Computed values

(11-20)-oriented alpha-titanium surface [P63/mmc], thickness t = 5.9 Å
functional: GGA-PBE
surface energy per unit area: 1.9 J/m2
observed: Ti (P63/mmc): mean surface energy = 1.7 J/m²

B2 NiMn [Pm-3m], (110) surface, 8.3 Å film
functional: MACE-MPA-0 (machine-learned potential)
surface energy per unit area: 1.7 J/m2